First-principles data

Task: estimate the r²SCAN+D3(BJ)+SOC result for AlB2-type scandium diboride in P6/mmm, hexagonal.
Answer: density of states within about 0.4 eV of the Fermi level 0.275 states/eV per atom

Task: estimate the DFT-HSE06 result for neutral interstitial oxygen in La4Zn3Bi8 in Fmm2, orthorhombic (supercell size: 30 atoms).
Answer: calculated gap between filled and empty levels 0.000 eV

Task: estimate the DFT (LDA) result for a slab model of the (101) surface of LaPdBi2 (around 8 Å in thickness, indices relative to the ordered structure's axes, outermost Bi exchanged for Pb).
Answer: work function 4.4 eV

Q: What does v2-sregTM give for the (001) facet of AuCu2 in I41/amd, tetragonal (slab thickness = 17.2 Å)?
A: The work function is 4.9 eV.

Q: What does PET-OMAD-S (machine-learned potential) give for SrYPt2P2 in P-3m1, trigonal?
A: The formation energy is -1.3 eV/atom.

Q: What does DFT-HSE06 give for Ca2NbN3 in Cmc21?
A: The calculated widest gap near the Fermi level is 3.880 eV and the calculated gap between filled and empty levels is 3.880 eV.

Q: What does r²SCAN+SOC give for the (101) surface of MoNi4 in I4/m (11.9 Å film)?
A: The density of states within about 0.2 eV of the Fermi level is 0.965 states/eV per atom.

Task: estimate the MACE-MPA-0+D3(BJ) (machine-learned potential) result for Zn substituting for Hf in HfS3 in P21/m (1 in 12).
Answer: substitution energy 5.1 eV

Task: estimate the DFT-r2SCAN result for neutral antisite platinum on the rhodium sublattice in RhPt2B in Pmmn, orthorhombic (supercell size: 32 atoms).
Answer: mean outward shift of the defect site's first shell of neighbours 0.041 Å and largest shift of a host atom 0.043 Å

Task: estimate the HISS result for a two-dimensional structure of In8TeS2Se5 in Pm, monoclinic (1-layer) (remark: doubtful).
Answer: ionization potential 6.6 eV

Q: What does PET-OMat-S+D3(BJ) (machine-learned potential) give for VTeI in P21/m, monoclinic?
A: The lowest optical phonon at the zone centre (negative if imaginary) is 86.56 cm⁻¹.

Q: What does DFT-r2SCAN give for Li substituting for Ag (site 1 of 4) in Ba3Ag8 in Immm (1 in 24)?
A: The density of states within about 0.4 eV of the Fermi level is 0.374 states/eV per atom.

Task: estimate the SCAN result for a neutral Hf-on-Ir antisite in Hf2IrAl3 in R-3m (24-atom cell, from the pure elements) (remark: doubtful: it includes the strain energy of another functional's geometry).
Answer: formation energy 3.3 eV

Task: estimate the PET-MAD-S 1.6 (machine-learned potential) result for Y4P3Sb in Cmmm, orthorhombic.
Answer: shear modulus (Hill average) 53.61 GPa, Young's modulus (Hill average) 130.2 GPa, highest zone-centre vibration of the computed cell 277.6 cm⁻¹, Poisson's ratio (Hill average) 0.214, longitudinal speed of sound in a polycrystal 5.535 km/s and transverse speed of sound in a polycrystal 3.339 km/s

Task: estimate the r²SCAN+rVV10 result for Bi substituting for Se (site 4 of 6) in Sn2Ge2Se3Te in Pm (1 in 12).
Answer: lattice constant a 9.386 Å, lattice constant b 4.027 Å, lattice constant c 11.37 Å, mean distance from the doped site to its 3 nearest neighbours 2.889 Å and change in volume per atom 0.579 %

Q: What does r²SCAN+SOC give for a hafnium atom occupying a scandium lattice site (next to 2 As, 3 P and 1 Sb) in Sc6P3As2Sb in P-1, triclinic (1 out of 18) (remark: doubtful: it includes the strain energy of another functional's geometry)?
A: The substitution energy is 0.4 eV.

Task: estimate the optB88-vdW result for a neutral Al vacancy (2-fold site) in RhAl5 in I4/mcm (48-atom cell).
Answer: density of states within about 0.4 eV of the Fermi level 0.367 states/eV per atom

Q: What does DFT-PBEsol give for Cd2HgO3 in R-3m, rhombohedral?
A: The lowest optical phonon at the zone centre (negative if imaginary) is 65.12 cm⁻¹.

Q: What does DFT-PBEsol give for a neutral zinc vacancy in Pd6CuZn2 in Fmmm, orthorhombic (supercell size: 27 atoms)?
A: The density of states within about 0.4 eV of the Fermi level is 0.801 states/eV per atom.

Q: What does PET-OMAD-S (machine-learned potential) give for CaRuRhC2 in I-4m2?
A: The volume is 14 Å³/atom.

Task: estimate the DFT-PBEsol result for AgZnGa in I4mm, tetragonal.
Answer: calculated band gap 0.0 eV

Task: estimate the PET-OMat-S (machine-learned potential) result for the (100) facet of Au2Zn2In in P4/mbm, tetragonal (slab thickness = 3.9 Å).
Answer: surface energy 0.7 J/m2

Q: What does r²SCAN+D3(BJ) give for an arsenic atom occupying a tellurium lattice site (site 3 of 4) in Mo3VS4Te4 in Pm, monoclinic (1 out of 8)?
A: The density of states within about 0.4 eV of the Fermi level is 0.509 states/eV per atom.

Q: What does DFT-PBEsol give for In2AlGaSe4 in P1, triclinic?
A: The longitudinal speed of sound in a polycrystal is 2.746 km/s, the transverse speed of sound in a polycrystal is 1.539 km/s and the elastic Debye temperature is 172.7 K.